Crystal  Space group  System  Functional  Result
trigonal GeBi$_2$Ga$_2$Te$_7$  P$\bar{3}$m1  at the lattice parameters of GeBi$_2$Sb$_2$Te$_7$  rVV10  mean distance to the nearest neighbour 3.029 Å; mean distance from the Ga site to its 6 nearest neighbours 3.055 Å
monoclinic In$_3$PAsSb  Cm  +3% [100] uniaxial strain, lateral dimensions fixed  r2SCAN  mean distance to the nearest neighbour 2.648 Å; shortest distance from P to its first shell of neighbours 2.592 Å; longest distance from P to its first shell of neighbours 2.620 Å
rhombohedral NaNbO$_3$ (sodium niobate)  R3c  +1.5% [0001] uniaxial strain, lateral dimensions fixed  PBE  mean distance to the nearest neighbour 2.002 Å; shortest distance from O to its first shell of neighbours 1.887 Å; longest distance from O to its first shell of neighbours 1.887 Å
orthorhombic KLaHfTiO$_6$  Pmm2  +2.4% biaxial strain in (100), no Poisson relaxation  PBEsol  mean distance to the nearest neighbour 2.105 Å; shortest distance from O to its first shell of neighbours 1.817 Å; longest distance from O to its first shell of neighbours 2.190 Å